Simulation summary

* monoclinic C12H8AuN5O3 (C2): r²SCAN+D3(BJ) (remark: doubtful) directionally averaged hole effective mass (harmonic mean) 2.171 m_e
* CdLa2MnO6 (R3), R3 order with 57% unlike pairs: DFT (r2SCAN) (remark: doubtful) directionally averaged hole effective mass (harmonic mean) 1.917 m_e
* triclinic C4H5N3O2 (P1), -2% uniaxial strain along [010]: rVV10 directionally averaged hole effective mass (harmonic mean) 1.562 m_e, energy relative to the unstrained structure 0.536 meV per atom, longitudinal stress in uniaxial tension (+) or compression (−) -0.940 GPa
* trigonal BaBe2ZnB2O6F2 (P-3): DFT-PBEsol (remark: doubtful) directionally averaged hole effective mass (harmonic mean) 2.136 m_e
* hexagonal SrHOF (P6_3mc), +4.5% shear strain between [1-100] and [11-20]: WC (remark: doubtful) directionally averaged hole effective mass (harmonic mean) 4.436 m_e
* triclinic C3H6N8 (P-1): r²SCAN+D3(BJ) (remark: doubtful) directionally averaged hole effective mass (harmonic mean) 2.778 m_e
* wurtzite GaAs, +3% biaxial strain in the (11-20) plane: TASK directionally averaged hole effective mass (harmonic mean) 0.140 m_e [measured: unstrained GaAs (F-43m): hole mass 0.5 m_e (298 K)]
* Sr2UZnO6 (Fm-3m): DFT (r2SCAN) (remark: doubtful) directionally averaged hole effective mass (harmonic mean) 1.281 m_e